First-principles data

With optB88-vdW//rev-vdW-DF2, we obtain for HCOOH on Ru(0001) in the presence of preadsorbed Cp (1.3 × 10¹⁴ cm⁻²) (slab cell with a surface area of 1.59 nm²) (remark: the same calculation in rev-vdW-DF2 missed its lab check on clean surfaces; the clean surface's cell may differ in width) a change in E_ads with respect to the pristine surface (positive = less strongly bound) of -0.01 eV.
Calculations on Mo(PhMe) adsorbed on Mo(110) precovered with 9.1 O per nm² (slab cell with a surface area of 1.75 nm²) with RPBE//rev-vdW-DF2 (remark: the same calculation in rev-vdW-DF2 missed its lab check on clean surfaces; an adsorbate's ring lies on the surface, and has nearly left its metal; the clean surface was searched harder than the layer; the clean surface's cell may differ in width; it binds differently on the clean surface) yield a change in E_ads with respect to the pristine surface (positive = less strongly bound) of 0.13 eV.
Calculations on Rh(MeCp)(chd) adsorbed on Rh(211) precovered with 7.3 CO per nm² (1.78 nm² cell, chd: 1,3-cyclohexadiene) with optB88-vdW//rev-vdW-DF2 (remark: the same calculation in rev-vdW-DF2 missed its lab check on clean surfaces; an adsorbate's ring lies on the surface, and has nearly left its metal) yield a change in E_ads with respect to the pristine surface (positive = less strongly bound) of 0.51 eV.
Calculations on SiH2CH3 adsorbed on Si-terminated CoSi2(111) precovered with 0.7 iPr-dad per nm² (1.49 nm² cell, iPr-dad: 1,4-diisopropyl-1,4-diazabutadiene) with rev-vdW-DF2 (remark: this method missed its lab check on clean surfaces; the clean surface's cell may differ in width) yield a change in E_ads with respect to the pristine surface (positive = less strongly bound) of -0.07 eV.
With r2SCAN+rVV10//rev-vdW-DF2, we obtain for adsorbed SiH4 on iPr-amd-precovered (1.3 nm⁻²) Ni/Si-terminated NiSi(111) (1.54 nm² cell, iPr-amd: N,N'-diisopropylacetamidinate) (remark: the same calculation in rev-vdW-DF2 missed its lab check on clean surfaces; an adsorbed state may be short-lived; the clean surface's cell may differ in width) a change in E_ads with respect to the pristine surface (positive = less strongly bound) of -0.04 eV.
With optB88-vdW//rev-vdW-DF2, we obtain for SiH2CH3 adsorbed on Co/Si-terminated CoSi(100) precovered with 1.9 (EtCp) per nm² (1.56 nm² cell) (remark: the same calculation in rev-vdW-DF2 missed its lab check on clean surfaces; the clean surface's cell may differ in width) a change in E_ads with respect to the pristine surface (positive = less strongly bound) of -0.06 eV.
Calculations on SiH3N(CH3)2 adsorbed on Br-precovered (7.9 nm⁻²) Si-terminated TaSi2(10-12) (slab cell with a surface area of 1.53 nm²) with RPBE//rev-vdW-DF2 (remark: the same calculation in rev-vdW-DF2 missed its lab check on clean surfaces; the surface itself rearranges; an adsorbed state may be short-lived; it may split as it lands; the layer has a lower arrangement that the search missed; may include a further rebuilding of the surface; it binds differently on the clean surface) yield a change in E_ads with respect to the pristine surface (positive = less strongly bound) of 0.71 eV.
Calculations on CH2OH adsorbed on the Ir(211) surface precovered with 1.8 × 10^14 CH2CHCH2/cm² (slab cell with a surface area of 1.09 nm²) with rev-vdW-DF2 (remark: this method missed its lab check on clean surfaces; an adsorbed state may be short-lived) yield a change in E_ads with respect to the pristine surface (positive = less strongly bound) of 0.17 eV.